First-principles data

formula, case, theory, remark, smallest-magnitude principal value of the ³³S hyperfine tensor [MHz], intermediate-magnitude principal value of the ³³S hyperfine tensor [MHz], ³³S A-tensor eigenvalue with the largest absolute value [MHz]
4H-silicon carbide, "(S_C + V_Si) complex, 4H polytype, charge -1, spin 1/2, on the hexagonal site of C and the quasi-cubic site of Si, about C1 symmetry, nucleus: S with 3 Si at 2.16 to 2.18 Å, part of the defect, 3.02 Å from the atom with the most spin", HSE, the isotropic part lacks core polarization, 6.14, 6.43, 11.4
monoclinic hafnium oxide, "(Mg_Hf + S_O) complex, charge -1, spin 1/2, on the O site with 3 Hf at a mean 2.08 Å, about C1 symmetry, nucleus: S with 1 O at 2.31 Å, 1 Mg at 2.36 Å and 3 Hf at 2.47 to 2.88 Å, part of the defect and with the most spin", HSE, this charge is never the stable one; the isotropic part lacks core polarization, 14.6, 15.4, 166